Relaxed structures from a DFT study of these cases:
- Si3H8 adsorbed on Si0.5Ge0.5(100)-(2×1), with one H on each dimer atom
- the reaction Ge-H* + Si3H8 → Ge-SiH(SiH3)2* + H2 on Si0.5Ge0.5(100)-(2×1), with one H on each dimer atom
- the reaction Ge-H* + Si3H8 → Ge-SiH2(SiH3)* + SiH4 on Si0.5Ge0.5(100)-(2×1), with one H on each dimer atom
- the reaction Si3H8 → SiH(SiH3)2* + H* (opening one of the surface's Si-Ge bonds) on Si0.5Ge0.5(100)-(2×1), with one H on each dimer atom
- the reaction Ge-H* + Si3H8 → Ge-SiH3* + SiH3(SiH3) on Si0.5Ge0.5(100)-(2×1), with one H on each dimer atom
- the reaction Si-H* + Si3H8 → Si-SiH(SiH3)2* + H2 on Si0.5Ge0.5(100)-(2×1), with one H on each dimer atom

They can include metastable forms and reference structures, such as a clean host or a free molecule. Learned potentials proposed many of the starting structures, and made any amorphous part.

A slab (Ge28H32Si31), relaxed in r2SCAN+rVV10 with the first 32 atoms held:
91
Lattice="11.0667 0 0 0 11.0667 0 0 0 32.5" pbc="T T F"
H 3.598 0.842 6.015
H 9.121 0.841 6.006
H 4.704 1.916 6.021
H 10.257 1.954 6.036
H 0.807 3.582 6.037
H 6.372 3.599 6.017
H 1.93 4.685 6.029
H 7.483 4.721 6.046
H 9.133 6.326 6.044
H 3.584 6.371 6
H 4.724 7.488 6.036
H 10.237 7.505 6.044
H 0.831 9.102 6.049
H 6.342 9.119 6.042
H 1.928 10.234 6.017
H 7.467 10.225 6.018
Ge 2.767 0 6.959
Ge 8.3 0 6.959
Si 0 2.767 6.959
Ge 5.533 2.767 6.959
Ge 2.767 5.533 6.959
Si 8.3 5.533 6.959
Si 0 8.3 6.959
Si 5.533 8.3 6.959
Si 1.383 1.383 8.343
Ge 6.917 1.383 8.343
Si 4.15 4.15 8.343
Ge 9.683 4.15 8.343
Si 1.383 6.917 8.343
Si 6.917 6.917 8.343
Ge 4.15 9.683 8.343
Ge 9.683 9.683 8.343
Si 2.725 2.807 9.674
Si 0.052 5.513 9.701
Ge 5.533 5.534 9.723
Ge 2.754 8.278 9.742
Si 8.257 8.303 9.688
Si 5.549 11.046 9.713
Ge 11.064 0.045 9.761
Ge 8.332 2.741 9.787
Ge 4.118 1.383 10.983
Ge 9.666 6.9 10.982
Si 1.372 4.132 11.133
Si 6.933 4.163 11.061
Si 1.396 9.701 11.057
Si 9.713 1.398 11.228
Ge 4.163 6.921 11.225
Ge 6.9 9.663 11.169
Ge 5.534 2.773 12.364
Si 8.283 5.545 12.354
Ge 11.051 8.323 12.36
Si 2.771 11.055 12.356
Si 0.039 2.769 12.57
Ge 2.731 5.496 12.621
Si 5.534 8.306 12.65
Ge 8.334 11.054 12.629
Si 1.457 1.294 13.809
Ge 9.641 4.239 13.844
Si 6.996 6.839 13.845
Si 4.079 9.779 13.85
Ge 6.824 1.429 13.928
Ge 1.283 6.989 13.931
Si 9.772 9.606 13.904
Ge 4.227 4.075 13.951
Si 4.99 0.462 15.122
Ge 3.251 2.179 15.142
Ge 7.796 3.304 15.144
Si 6.095 5.052 15.088
Si 10.524 6.049 15.138
Ge 8.801 7.782 15.125
Ge 2.238 8.899 15.113
Si 0.49 10.61 15.056
H 2.933 5.674 16.409
H 5.316 8.11 16.424
H 5.343 0.058 16.514
H 5.793 5.439 16.497
H 10.863 5.646 16.534
H 0.151 11.019 16.451
H 2.797 2.521 16.57
H 8.195 2.974 16.592
H 8.378 8.157 16.553
H 2.595 8.584 16.576
Si 3.332 6.005 17.808
Si 4.97 7.693 17.811
H 5.12 3.37 18.081
H 2.115 6.499 18.511
H 6.212 7.207 18.467
H 4.486 8.888 18.551
Si 4.1 4.079 18.898
H 2.986 3.139 19.183
H 4.725 4.471 20.189

A slab (Ge28H32Si31), relaxed in r2SCAN+rVV10 with the first 32 atoms held:
91
Lattice="11.0667 0 0 0 11.0667 0 0 0 32.5" pbc="T T F"
H 3.598 0.842 6.015
H 9.121 0.841 6.006
H 4.704 1.916 6.021
H 10.257 1.954 6.036
H 0.807 3.582 6.037
H 6.372 3.599 6.017
H 1.93 4.685 6.029
H 7.483 4.721 6.046
H 9.133 6.326 6.044
H 3.584 6.371 6
H 4.724 7.488 6.036
H 10.237 7.505 6.044
H 0.831 9.102 6.049
H 6.342 9.119 6.042
H 1.928 10.234 6.017
H 7.467 10.225 6.018
Ge 2.767 0 6.959
Ge 8.3 0 6.959
Si 0 2.767 6.959
Ge 5.533 2.767 6.959
Ge 2.767 5.533 6.959
Si 8.3 5.533 6.959
Si 0 8.3 6.959
Si 5.533 8.3 6.959
Si 1.383 1.383 8.343
Ge 6.917 1.383 8.343
Si 4.15 4.15 8.343
Ge 9.683 4.15 8.343
Si 1.383 6.917 8.343
Si 6.917 6.917 8.343
Ge 4.15 9.683 8.343
Ge 9.683 9.683 8.343
Si 2.723 2.806 9.674
Si 0.05 5.513 9.702
Ge 5.533 5.534 9.722
Ge 2.752 8.279 9.742
Si 8.258 8.304 9.688
Si 5.552 11.047 9.713
Ge 11.064 0.046 9.762
Ge 8.333 2.739 9.787
Ge 4.119 1.383 10.98
Ge 9.665 6.899 10.986
Si 1.363 4.124 11.134
Si 6.934 4.162 11.059
Si 1.395 9.702 11.058
Si 9.715 1.398 11.233
Ge 4.16 6.919 11.221
Ge 6.911 9.671 11.169
Ge 5.534 2.773 12.362
Si 8.281 5.541 12.355
Ge 11.049 8.325 12.365
Si 2.773 11.058 12.353
Si 0.033 2.764 12.587
Ge 2.723 5.488 12.609
Si 5.541 8.31 12.632
Ge 8.342 11.062 12.645
Si 1.465 1.289 13.82
Si 6.988 6.843 13.83
Si 4.09 9.776 13.83
Ge 6.824 1.44 13.938
Ge 4.218 4.074 13.938
Ge 9.629 4.24 13.862
Ge 1.281 6.978 13.923
Si 9.78 9.608 13.922
Si 0.541 10.57 15.048
Si 4.994 0.455 15.115
Ge 3.26 2.178 15.148
Ge 7.75 3.345 15.15
Si 6.046 5.094 15.098
Si 10.521 6.052 15.145
Ge 8.792 7.779 15.118
Ge 2.284 8.856 15.11
H 8.484 0.111 16.408
H 5.345 0.037 16.504
H 10.845 2.575 16.474
H 5.706 5.506 16.492
H 10.863 5.66 16.543
H 8.334 8.142 16.538
H 0.248 10.967 16.455
H 2.834 2.524 16.582
H 8.12 3.026 16.61
H 2.674 8.528 16.559
Si 8.896 0.403 17.811
Si 10.505 2.118 17.849
H 10.729 8.856 17.975
H 7.678 0.85 18.546
H 0.687 1.632 18.494
H 10.004 3.286 18.622
Si 9.722 9.53 18.836
H 8.635 8.563 19.134
H 10.38 9.906 20.116

A slab (Ge28H32Si31), relaxed in r2SCAN+rVV10 with the first 32 atoms held:
91
Lattice="11.0667 0 0 0 11.0667 0 0 0 32.5" pbc="T T F"
H 3.598 0.842 6.015
H 9.121 0.841 6.006
H 4.704 1.916 6.021
H 10.257 1.954 6.036
H 0.807 3.582 6.037
H 6.372 3.599 6.017
H 1.93 4.685 6.029
H 7.483 4.721 6.046
H 9.133 6.326 6.044
H 3.584 6.371 6
H 4.724 7.488 6.036
H 10.237 7.505 6.044
H 0.831 9.102 6.049
H 6.342 9.119 6.042
H 1.928 10.234 6.017
H 7.467 10.225 6.018
Ge 2.767 0 6.959
Ge 8.3 0 6.959
Si 0 2.767 6.959
Ge 5.533 2.767 6.959
Ge 2.767 5.533 6.959
Si 8.3 5.533 6.959
Si 0 8.3 6.959
Si 5.533 8.3 6.959
Si 1.383 1.383 8.343
Ge 6.917 1.383 8.343
Si 4.15 4.15 8.343
Ge 9.683 4.15 8.343
Si 1.383 6.917 8.343
Si 6.917 6.917 8.343
Ge 4.15 9.683 8.343
Ge 9.683 9.683 8.343
Si 2.724 2.807 9.675
Si 0.05 5.512 9.705
Ge 5.532 5.533 9.719
Ge 2.753 8.278 9.741
Si 8.259 8.303 9.688
Si 5.549 11.047 9.715
Ge 11.065 0.046 9.759
Ge 8.334 2.741 9.786
Ge 4.117 1.384 10.986
Ge 9.665 6.9 10.988
Si 1.367 4.126 11.139
Si 6.932 4.163 11.055
Si 1.396 9.703 11.054
Si 9.72 1.401 11.228
Ge 4.158 6.915 11.22
Ge 6.908 9.666 11.169
Ge 5.537 2.776 12.362
Si 8.275 5.543 12.353
Ge 11.055 8.326 12.362
Si 2.766 11.058 12.356
Si 0.039 2.764 12.588
Ge 2.728 5.488 12.621
Si 5.534 8.301 12.632
Ge 8.347 11.063 12.63
Si 1.46 1.284 13.833
Ge 9.626 4.237 13.849
Si 6.981 6.837 13.838
Si 4.082 9.769 13.825
Ge 6.837 1.44 13.925
Ge 1.286 6.987 13.931
Si 9.784 9.615 13.908
Ge 4.23 4.074 13.951
Si 5.014 0.439 15.096
Ge 3.285 2.156 15.134
Si 6.065 5.078 15.117
Si 10.497 6.071 15.11
Ge 8.781 7.8 15.107
Ge 2.271 8.876 15.121
Si 0.512 10.587 15.082
Ge 7.775 3.324 15.163
H 0.186 2.985 16.443
H 2.578 5.409 16.403
H 5.36 0.027 16.488
H 5.722 5.494 16.508
H 10.796 5.691 16.521
H 8.366 8.159 16.542
H 0.167 10.991 16.477
H 2.898 2.472 16.589
H 8.185 2.978 16.603
H 2.696 8.537 16.559
Si 0.545 3.402 17.826
Si 2.206 5.068 17.807
H 0.434 7.703 18.166
H 10.38 3.906 18.489
H 3.433 4.554 18.477
H 1.019 2.204 18.568
Si 1.488 6.992 18.935
H 2.615 7.93 19.173
H 0.921 6.596 20.251

A slab (Ge28H32Si31), relaxed in r2SCAN+rVV10 with the first 32 atoms held:
91
Lattice="11.0667 0 0 0 11.0667 0 0 0 32.5" pbc="T T F"
H 3.598 0.842 6.015
H 9.121 0.841 6.006
H 4.704 1.916 6.021
H 10.257 1.954 6.036
H 0.807 3.582 6.037
H 6.372 3.599 6.017
H 1.93 4.685 6.029
H 7.483 4.721 6.046
H 9.133 6.326 6.044
H 3.584 6.371 6
H 4.724 7.488 6.036
H 10.237 7.505 6.044
H 0.831 9.102 6.049
H 6.342 9.119 6.042
H 1.928 10.234 6.017
H 7.467 10.225 6.018
Ge 2.767 0 6.959
Ge 8.3 0 6.959
Si 0 2.767 6.959
Ge 5.533 2.767 6.959
Ge 2.767 5.533 6.959
Si 8.3 5.533 6.959
Si 0 8.3 6.959
Si 5.533 8.3 6.959
Si 1.383 1.383 8.343
Ge 6.917 1.383 8.343
Si 4.15 4.15 8.343
Ge 9.683 4.15 8.343
Si 1.383 6.917 8.343
Si 6.917 6.917 8.343
Ge 4.15 9.683 8.343
Ge 9.683 9.683 8.343
Si 2.724 2.807 9.677
Si 0.051 5.512 9.704
Ge 5.533 5.533 9.72
Ge 2.753 8.277 9.74
Si 8.258 8.303 9.689
Si 5.549 11.047 9.715
Ge 11.064 0.047 9.76
Ge 8.333 2.741 9.786
Ge 4.118 1.384 10.987
Ge 9.666 6.9 10.987
Si 1.367 4.128 11.139
Si 6.934 4.163 11.058
Si 1.396 9.701 11.052
Si 9.718 1.403 11.229
Ge 4.158 6.915 11.22
Ge 6.906 9.668 11.169
Ge 5.538 2.776 12.365
Si 8.281 5.542 12.356
Ge 11.054 8.326 12.361
Si 2.767 11.053 12.353
Si 0.036 2.768 12.587
Ge 2.726 5.49 12.622
Si 5.533 8.303 12.632
Ge 8.345 11.065 12.631
Si 1.457 1.281 13.82
Si 6.984 6.839 13.831
Si 4.08 9.768 13.832
Ge 6.837 1.442 13.93
Ge 9.629 4.241 13.863
Ge 1.284 6.991 13.932
Si 9.782 9.616 13.905
Ge 4.228 4.076 13.952
Si 5.012 0.44 15.099
Ge 3.278 2.151 15.12
Si 6.066 5.083 15.11
Si 10.503 6.076 15.125
Ge 8.781 7.801 15.106
Ge 2.267 8.876 15.128
Si 0.511 10.59 15.075
Ge 7.773 3.328 15.171
H 2.647 5.356 16.385
H 5.352 0.034 16.494
H 0.198 2.99 16.483
H 5.724 5.525 16.494
H 10.816 5.719 16.54
H 8.358 8.165 16.537
H 0.163 11.001 16.468
H 2.865 2.45 16.571
H 8.177 2.985 16.614
H 2.67 8.534 16.571
Si 2.349 4.973 17.796
Si 0.631 3.368 17.856
H 4.996 3.191 18.009
H 1.891 6.205 18.498
H 1.091 2.137 18.55
H 10.517 3.902 18.586
Si 4.297 4.201 18.846
H 5.238 5.316 19.123
H 3.93 3.564 20.138

A slab (Ge28H32Si31), relaxed in r2SCAN+rVV10 with the first 32 atoms held:
91
Lattice="11.0667 0 0 0 11.0667 0 0 0 32.5" pbc="T T F"
H 3.598 0.842 6.015
H 9.121 0.841 6.006
H 4.704 1.916 6.021
H 10.257 1.954 6.036
H 0.807 3.582 6.037
H 6.372 3.599 6.017
H 1.93 4.685 6.029
H 7.483 4.721 6.046
H 9.133 6.326 6.044
H 3.584 6.371 6
H 4.724 7.488 6.036
H 10.237 7.505 6.044
H 0.831 9.102 6.049
H 6.342 9.119 6.042
H 1.928 10.234 6.017
H 7.467 10.225 6.018
Ge 2.767 0 6.959
Ge 8.3 0 6.959
Si 0 2.767 6.959
Ge 5.533 2.767 6.959
Ge 2.767 5.533 6.959
Si 8.3 5.533 6.959
Si 0 8.3 6.959
Si 5.533 8.3 6.959
Si 1.383 1.383 8.343
Ge 6.917 1.383 8.343
Si 4.15 4.15 8.343
Ge 9.683 4.15 8.343
Si 1.383 6.917 8.343
Si 6.917 6.917 8.343
Ge 4.15 9.683 8.343
Ge 9.683 9.683 8.343
Si 2.725 2.806 9.674
Si 0.05 5.513 9.703
Ge 5.534 5.534 9.719
Ge 2.755 8.279 9.741
Si 8.258 8.304 9.689
Si 5.55 11.046 9.716
Ge 11.062 0.045 9.758
Ge 8.332 2.74 9.786
Ge 4.118 1.383 10.987
Ge 9.664 6.901 10.988
Si 1.369 4.127 11.133
Si 6.934 4.164 11.058
Si 1.394 9.702 11.052
Si 9.71 1.393 11.228
Ge 4.169 6.924 11.22
Ge 6.906 9.665 11.174
Ge 5.538 2.776 12.363
Si 8.277 5.544 12.357
Ge 11.053 8.327 12.361
Si 2.765 11.055 12.354
Si 0.033 2.759 12.57
Ge 2.736 5.497 12.606
Ge 8.338 11.054 12.644
Si 5.541 8.306 12.65
Si 1.449 1.286 13.814
Ge 9.633 4.229 13.837
Si 4.076 9.775 13.839
Ge 6.827 1.439 13.938
Ge 4.23 4.086 13.94
Si 6.993 6.835 13.856
Ge 1.296 6.988 13.916
Si 9.784 9.605 13.92
Si 4.963 0.483 15.087
Ge 3.238 2.2 15.129
Si 6.067 5.072 15.122
Si 10.547 6.028 15.116
Ge 8.829 7.755 15.11
Ge 2.264 8.876 15.128
Si 0.511 10.593 15.077
Ge 7.783 3.324 15.156
H 5.733 8.5 16.441
H 8.104 10.956 16.419
H 5.27 0.097 16.496
H 5.721 5.474 16.517
H 10.882 5.633 16.515
H 0.17 11.009 16.469
H 2.821 2.531 16.57
H 8.219 2.985 16.591
H 8.449 8.092 16.562
H 2.661 8.529 16.571
Si 6.089 8.915 17.825
Si 7.72 10.611 17.818
H 5.895 2.145 18.147
H 4.85 9.395 18.492
H 8.946 10.119 18.506
H 6.583 7.721 18.558
Si 6.949 1.454 18.935
H 8.051 2.413 19.198
H 6.363 1.043 20.239

A slab (Ge28H32Si31), relaxed in r2SCAN+rVV10 with the first 32 atoms held:
91
Lattice="11.0667 0 0 0 11.0667 0 0 0 32.5" pbc="T T F"
H 3.598 0.842 6.015
H 9.121 0.841 6.006
H 4.704 1.916 6.021
H 10.257 1.954 6.036
H 0.807 3.582 6.037
H 6.372 3.599 6.017
H 1.93 4.685 6.029
H 7.483 4.721 6.046
H 9.133 6.326 6.044
H 3.584 6.371 6
H 4.724 7.488 6.036
H 10.237 7.505 6.044
H 0.831 9.102 6.049
H 6.342 9.119 6.042
H 1.928 10.234 6.017
H 7.467 10.225 6.018
Ge 2.767 0 6.959
Ge 8.3 0 6.959
Si 0 2.767 6.959
Ge 5.533 2.767 6.959
Ge 2.767 5.533 6.959
Si 8.3 5.533 6.959
Si 0 8.3 6.959
Si 5.533 8.3 6.959
Si 1.383 1.383 8.343
Ge 6.917 1.383 8.343
Si 4.15 4.15 8.343
Ge 9.683 4.15 8.343
Si 1.383 6.917 8.343
Si 6.917 6.917 8.343
Ge 4.15 9.683 8.343
Ge 9.683 9.683 8.343
Si 2.724 2.806 9.676
Si 0.05 5.512 9.704
Ge 5.533 5.533 9.72
Ge 2.753 8.278 9.74
Si 8.258 8.303 9.689
Si 5.549 11.046 9.715
Ge 11.065 0.046 9.76
Ge 8.335 2.741 9.785
Ge 4.117 1.382 10.986
Ge 9.665 6.899 10.987
Si 1.366 4.127 11.139
Si 6.936 4.164 11.055
Si 1.396 9.702 11.054
Si 9.72 1.402 11.229
Ge 4.159 6.917 11.219
Ge 6.905 9.666 11.17
Ge 5.54 2.775 12.357
Si 8.279 5.543 12.358
Ge 11.055 8.324 12.36
Si 2.767 11.055 12.359
Si 0.037 2.767 12.589
Ge 2.726 5.492 12.618
Si 5.532 8.301 12.637
Ge 8.345 11.063 12.628
Si 1.459 1.286 13.83
Si 6.982 6.837 13.84
Si 4.079 9.767 13.836
Ge 6.837 1.44 13.924
Ge 4.233 4.076 13.937
Ge 9.628 4.24 13.86
Ge 1.285 6.989 13.932
Si 9.781 9.614 13.902
Si 5.013 0.442 15.098
Ge 3.288 2.162 15.118
Si 6.062 5.076 15.114
Si 10.504 6.073 15.122
Ge 8.783 7.8 15.108
Ge 2.265 8.874 15.133
Si 0.508 10.587 15.073
Ge 7.773 3.323 15.163
H 0.14 2.862 16.406
H 2.525 5.282 16.437
H 5.356 0.04 16.493
H 5.71 5.489 16.505
H 10.814 5.709 16.536
H 8.368 8.164 16.541
H 0.142 10.99 16.463
H 2.902 2.495 16.568
H 8.178 2.973 16.604
H 2.663 8.532 16.578
Si 0.497 3.217 17.81
Si 2.172 4.868 17.823
H 2.272 0.603 18.318
H 10.336 3.766 18.454
H 3.406 4.362 18.48
H 1.705 6.071 18.562
Si 1.154 1.308 18.996
H 0.02 0.361 19.153
H 1.611 1.723 20.349

A slab (Ge28H32Si31), relaxed in r2SCAN+rVV10 with the first 32 atoms held:
91
Lattice="11.0667 0 0 0 11.0667 0 0 0 32.5" pbc="T T F"
H 3.598 0.842 6.015
H 9.121 0.841 6.005
H 4.704 1.916 6.021
H 10.257 1.954 6.036
H 0.807 3.582 6.037
H 6.372 3.599 6.016
H 1.93 4.685 6.029
H 7.483 4.721 6.046
H 9.133 6.326 6.044
H 3.584 6.371 6
H 4.724 7.488 6.036
H 10.237 7.505 6.044
H 0.831 9.102 6.049
H 6.342 9.119 6.042
H 1.928 10.234 6.016
H 7.467 10.225 6.018
Ge 2.767 0 6.959
Ge 8.3 0 6.959
Si 0 2.767 6.959
Ge 5.533 2.767 6.959
Ge 2.767 5.533 6.959
Si 8.3 5.533 6.959
Si 0 8.3 6.959
Si 5.533 8.3 6.959
Si 1.383 1.383 8.343
Ge 6.917 1.383 8.343
Si 4.15 4.15 8.343
Ge 9.683 4.15 8.343
Si 1.383 6.917 8.343
Si 6.917 6.917 8.343
Ge 4.15 9.683 8.343
Ge 9.683 9.683 8.343
Si 2.726 2.806 9.674
Si 0.052 5.509 9.705
Ge 5.548 5.529 9.723
Ge 2.735 8.285 9.745
Si 8.256 8.305 9.692
Si 5.55 11.043 9.715
Ge 0.004 0.026 9.757
Ge 8.321 2.767 9.784
Ge 4.116 1.379 10.984
Ge 9.662 6.897 10.986
Si 1.373 4.126 11.135
Si 6.953 4.192 11.107
Si 1.365 9.674 11.1
Si 9.715 1.407 11.171
Ge 4.166 6.925 11.185
Ge 6.905 9.665 11.178
Ge 5.537 2.777 12.363
Si 8.324 5.579 12.429
Ge 11.003 8.284 12.433
Si 2.766 11.045 12.358
Si 0.032 2.728 12.539
Ge 8.353 0.037 12.588
Ge 2.754 5.507 12.588
Si 5.519 8.287 12.629
Si 1.455 1.281 13.813
Ge 9.66 4.174 13.844
Si 4.076 9.764 13.842
Ge 6.827 1.431 13.923
Ge 4.227 4.082 13.938
Si 6.968 6.858 13.885
Ge 1.312 6.958 13.939
Si 9.747 9.67 13.908
Si 4.986 0.459 15.103
Ge 3.254 2.183 15.131
Si 6.068 5.059 15.128
Ge 2.256 8.874 15.134
Si 0.504 10.599 15.079
Ge 7.783 3.302 15.163
Si 11.065 5.472 15.25
Ge 8.141 8.479 15.226
H 7.02 9.544 15.376
H 0.907 4.561 16.004
H 10.228 6.188 16.249
H 5.318 0.071 16.504
H 5.709 5.451 16.522
H 0.172 11.02 16.472
H 2.828 2.521 16.569
H 8.187 2.952 16.603
H 2.65 8.549 16.584
H 8.473 0.362 17.398
Si 8.907 8.294 17.478
H 10.398 8.257 17.484
H 8.276 5.21 18.007
Si 8.194 10.335 18.367
H 6.728 10.276 18.595
Si 8.034 6.503 18.694
H 6.57 6.698 18.852
H 8.864 10.655 19.655
H 8.656 6.451 20.043

A slab (Ge28H30Si31), relaxed in r2SCAN+rVV10 with the first 32 atoms held:
89
Lattice="11.0667 0 0 0 11.0667 0 0 0 32.5" pbc="T T F"
H 3.598 0.842 6.015
H 9.121 0.841 6.006
H 4.704 1.916 6.021
H 10.257 1.954 6.036
H 0.807 3.582 6.037
H 6.372 3.599 6.017
H 1.93 4.685 6.029
H 7.483 4.721 6.046
H 9.133 6.326 6.044
H 3.584 6.371 6
H 4.724 7.488 6.036
H 10.237 7.505 6.044
H 0.831 9.102 6.049
H 6.342 9.119 6.042
H 1.928 10.234 6.017
H 7.467 10.225 6.018
Ge 2.767 0 6.959
Ge 8.3 0 6.959
Si 0 2.767 6.959
Ge 5.533 2.767 6.959
Ge 2.767 5.533 6.959
Si 8.3 5.533 6.959
Si 0 8.3 6.959
Si 5.533 8.3 6.959
Si 1.383 1.383 8.343
Ge 6.917 1.383 8.343
Si 4.15 4.15 8.343
Ge 9.683 4.15 8.343
Si 1.383 6.917 8.343
Si 6.917 6.917 8.343
Ge 4.15 9.683 8.343
Ge 9.683 9.683 8.343
Si 2.726 2.806 9.674
Si 0.051 5.513 9.704
Ge 5.532 5.534 9.719
Ge 2.753 8.278 9.743
Si 8.257 8.306 9.687
Si 5.55 11.046 9.717
Ge 11.064 0.044 9.759
Ge 8.333 2.739 9.787
Ge 4.118 1.384 10.987
Ge 9.666 6.906 10.982
Si 1.371 4.127 11.135
Si 6.932 4.163 11.056
Si 1.394 9.702 11.057
Si 9.714 1.394 11.23
Ge 4.164 6.919 11.222
Ge 6.906 9.664 11.173
Si 8.276 5.551 12.343
Ge 5.538 2.776 12.365
Ge 11.051 8.326 12.366
Si 2.766 11.057 12.356
Si 0.037 2.761 12.574
Ge 2.735 5.491 12.617
Si 5.538 8.302 12.646
Ge 8.342 11.054 12.641
Si 1.455 1.287 13.823
Ge 9.626 4.24 13.821
Si 6.993 6.831 13.847
Si 4.079 9.774 13.836
Ge 6.831 1.438 13.932
Ge 1.287 6.984 13.925
Si 9.779 9.604 13.925
Ge 4.233 4.074 13.952
Si 4.989 0.459 15.106
Ge 3.255 2.179 15.144
Si 6.081 5.062 15.119
Si 10.525 6.036 15.123
Ge 8.804 7.768 15.126
Ge 2.265 8.874 15.125
Si 0.51 10.591 15.076
Ge 7.805 3.309 15.176
H 5.325 0.042 16.498
H 5.735 5.482 16.51
H 10.865 5.631 16.52
H 0.175 11.006 16.472
H 2.831 2.518 16.582
H 8.38 8.117 16.56
H 2.666 8.534 16.57
H 8.253 10.786 16.63
H 10.225 2.898 17.143
Si 8.746 2.769 17.305
Si 8.27 0.549 17.865
H 6.939 0.452 18.517
H 8.285 5.683 18.451
H 9.297 0.004 18.791
Si 8.003 4.296 18.905
H 6.535 4.14 19.073
H 8.66 4.079 20.22

A slab (Ge28H28Si30), relaxed in r2SCAN+rVV10 with the first 32 atoms held:
86
Lattice="11.0667 0 0 0 11.0667 0 0 0 32.5" pbc="T T F"
H 3.598 0.842 6.015
H 9.121 0.841 6.005
H 4.704 1.916 6.021
H 10.257 1.954 6.036
H 0.807 3.582 6.037
H 6.372 3.599 6.017
H 1.93 4.685 6.029
H 7.483 4.721 6.046
H 9.133 6.326 6.044
H 3.584 6.371 6
H 4.724 7.489 6.036
H 10.237 7.505 6.044
H 0.831 9.102 6.049
H 6.342 9.119 6.042
H 1.928 10.234 6.017
H 7.467 10.225 6.018
Ge 2.767 0 6.959
Ge 8.3 0 6.959
Si 0 2.767 6.959
Ge 5.533 2.767 6.959
Ge 2.767 5.533 6.959
Si 8.3 5.533 6.959
Si 0 8.3 6.959
Si 5.533 8.3 6.959
Si 1.383 1.383 8.343
Ge 6.917 1.383 8.343
Si 4.15 4.15 8.343
Ge 9.683 4.15 8.343
Si 1.383 6.917 8.343
Si 6.917 6.917 8.343
Ge 4.15 9.683 8.343
Ge 9.683 9.683 8.343
Si 2.725 2.808 9.674
Si 0.051 5.514 9.702
Ge 5.533 5.534 9.723
Ge 2.755 8.275 9.739
Si 8.258 8.303 9.689
Si 5.551 11.047 9.713
Ge 11.063 0.046 9.761
Ge 8.331 2.741 9.786
Ge 4.12 1.384 10.981
Ge 9.666 6.9 10.986
Si 1.368 4.131 11.134
Si 6.934 4.163 11.062
Si 1.395 9.696 11.051
Si 9.711 1.399 11.231
Ge 4.163 6.922 11.225
Ge 6.905 9.667 11.17
Si 2.772 11.05 12.343
Ge 5.533 2.774 12.366
Si 8.283 5.543 12.357
Ge 11.053 8.324 12.364
Si 0.037 2.766 12.575
Ge 2.728 5.496 12.618
Si 5.537 8.311 12.646
Ge 8.334 11.06 12.64
Si 1.467 1.286 13.794
Si 6.992 6.839 13.841
Si 4.078 9.784 13.842
Ge 6.82 1.44 13.941
Ge 4.221 4.073 13.945
Ge 9.636 4.238 13.853
Ge 1.288 6.99 13.934
Si 9.78 9.61 13.911
Si 4.976 0.472 15.123
Si 6.068 5.076 15.105
Si 10.525 6.052 15.137
Ge 8.8 7.784 15.122
Ge 2.261 8.888 15.125
Si 0.51 10.604 15.058
Ge 3.229 2.191 15.165
Ge 7.779 3.325 15.159
H 5.326 0.054 16.512
H 5.74 5.494 16.499
H 10.86 5.654 16.537
H 0.17 11.022 16.451
H 8.186 2.987 16.603
H 8.373 8.153 16.551
H 2.656 8.563 16.574
H 2.812 5.838 16.703
H 0.761 2.737 17.032
Si 2.234 2.786 17.253
Si 2.814 4.955 17.901
H 2.567 1.8 18.317
H 4.169 4.975 18.506
H 1.84 5.492 18.887

A slab (Ge28H26Si29), relaxed in r2SCAN+rVV10 with the first 32 atoms held:
83
Lattice="11.0667 0 0 0 11.0667 0 0 0 32.5" pbc="T T F"
H 3.598 0.842 6.015
H 9.121 0.841 6.006
H 4.704 1.916 6.021
H 10.257 1.954 6.036
H 0.807 3.582 6.037
H 6.372 3.599 6.017
H 1.93 4.685 6.029
H 7.483 4.721 6.046
H 9.133 6.326 6.044
H 3.584 6.371 6
H 4.724 7.488 6.036
H 10.237 7.505 6.044
H 0.831 9.102 6.049
H 6.342 9.119 6.042
H 1.928 10.234 6.017
H 7.467 10.225 6.018
Ge 2.767 0 6.959
Ge 8.3 0 6.959
Si 0 2.767 6.959
Ge 5.533 2.767 6.959
Ge 2.767 5.533 6.959
Si 8.3 5.533 6.959
Si 0 8.3 6.959
Si 5.533 8.3 6.959
Si 1.383 1.383 8.343
Ge 6.917 1.383 8.343
Si 4.15 4.15 8.343
Ge 9.683 4.15 8.343
Si 1.383 6.917 8.343
Si 6.917 6.917 8.343
Ge 4.15 9.683 8.343
Ge 9.683 9.683 8.343
Si 2.724 2.807 9.674
Si 0.05 5.512 9.703
Ge 5.534 5.534 9.721
Ge 2.754 8.278 9.742
Si 8.258 8.304 9.688
Si 5.55 11.046 9.715
Ge 11.065 0.045 9.76
Ge 8.333 2.74 9.787
Ge 4.116 1.383 10.983
Ge 9.665 6.901 10.985
Si 1.366 4.126 11.135
Si 6.934 4.163 11.059
Si 1.396 9.702 11.056
Si 9.716 1.398 11.23
Ge 4.164 6.919 11.222
Ge 6.907 9.667 11.17
Ge 5.533 2.775 12.361
Si 8.28 5.545 12.356
Ge 11.052 8.325 12.361
Si 2.769 11.057 12.357
Si 0.036 2.763 12.583
Ge 2.73 5.491 12.612
Si 5.539 8.306 12.642
Ge 8.342 11.058 12.638
Si 1.46 1.286 13.825
Ge 9.628 4.238 13.849
Si 6.992 6.838 13.845
Si 4.084 9.776 13.837
Ge 6.829 1.442 13.928
Ge 4.226 4.074 13.944
Ge 1.287 6.985 13.922
Si 9.783 9.606 13.915
Si 4.998 0.458 15.111
Ge 3.26 2.177 15.146
Si 6.069 5.071 15.105
Si 10.527 6.049 15.132
Ge 8.802 7.78 15.123
Ge 2.269 8.872 15.12
Si 0.514 10.587 15.073
Ge 7.782 3.318 15.178
H 5.349 0.042 16.501
H 5.724 5.482 16.5
H 10.873 5.653 16.528
H 0.177 10.992 16.47
H 2.835 2.522 16.583
H 8.377 8.15 16.553
H 2.666 8.53 16.565
H 9.491 1.828 17.441
Si 8.383 2.817 17.417
H 7.214 2.253 18.139
H 8.824 4.055 18.109
